DFT results

Within DD-PBE0 + transition-state theory with r2SCAN prefactors, an O vacancy holding one H in amorphous InGaZnO4 of low density (5.24 g/cm³) (mean over sites) (remark: a learned potential made the glass; not checked against measurements) is found to have a log10 of the lowest-barrier hop's rate per second (charge +1, from H on metal to a hydroxyl, at 100 °C) of -4.7, a log10 of the lowest-barrier hop's rate per second (charge +1, from H on metal to a hydroxyl, at 250 °C) of 0.4 and a log10 of the lowest-barrier hop's rate per second (charge +1, from H on metal to a hydroxyl, at 400 °C) of 3.3.